DFT results

Calculations on Be_{Ga}-F_{i} in wurtzite GaN (charge -1, Cs symmetry, local vibrational mode: the 4th highest of 7, in a phonon gap) with r2SCAN (remark: its lab check passed, but had no case like this) yield a harmonic frequency ω of 517 cm^-1 and a harmonic frequency ω with nitrogen-15 substituted for one nitrogen-14 atom at a distance of 1.81 Å from the defect's beryllium of 515 cm^-1.